Simulation summary

PBEsol run on RbKZn₂P₂ in P3̄m1, no. 164 finished: effective mass of electrons = 0.14 mₑ
PBEsol run on Fr₆H₂BrF₃ in Cm, no. 8 finished: effective mass of electrons = 0.39 mₑ
rev-vdW-DF2 run on Janus SnSSe in P3m1 finished: effective mass of electrons = 0.32 mₑ
SCAN+rVV10 run on BiInSb2Se6 in Cm finished: effective mass of electrons = 0.23 mₑ
r2SCAN+SOC run on Fr₂NbSeBr₅ in I4mm, no. 107 finished: effective mass of electrons = 1.83 mₑ
PBEsol run on MgZn₂Hg₂Se₂Te₃ in P1, no. 1 finished: effective mass of electrons = 0.04 mₑ
HLE16 run on In2AlGaSe4 in P1 finished: effective mass of electrons = 0.26 mₑ
LDA run on In₂S₃ (indium sulfide) in Pbam, no. 55, nanosheet, number of layers: 2 finished: effective mass of electrons = 0.25 mₑ